First-principles data

| Compound | Space group | Method | ΔE_f [eV/atom] |
|---|---|---|---|
| Nb6Rh5Ir | Immm | r2SCAN | -0.48 |
| orthorhombic Ni5Cu3 | Cmmm | r2SCAN | 0.06 |
| PdAsO4 | C2/c | r2SCAN | -0.82 |
| trigonal KTlPaI6 | P-31c | r²SCAN+rVV10 | -1.16 |
| tetragonal Ac3Cu2CmO8 | P4mm | r²SCAN+U | -2.84 |
| triclinic VO2F | P1 | r2SCAN | -2.61 |
| tetragonal GdPuO4 | I41/amd | r2SCAN | -3.43 |
| BaLaCuS3 | Pnma | r²SCAN+rVV10 | -2.00 |